1. W2TeSSe2 in No. 6: rev-vdW-DF2 energy of mixing from WSSe and WTeSe in the Pm structure 12.46 meV/atom